Compound & Case & Functional & Remark & EA (bulk band edge, positive polar face) [eV] & χ (bulk CBM, P⁻ surface) [eV] \\
\hline
a free-standing (001) film of 3 cation layers cut from polar orthorhombic (Pca21) ZrO2 & polar axis c, bare & HSE06 on r2SCAN+rVV10 geometries & not checked against measurements; it may have no barrier to the lower form; only metastable; the k-mesh can miss a band edge & 1.42 & 3.88 \\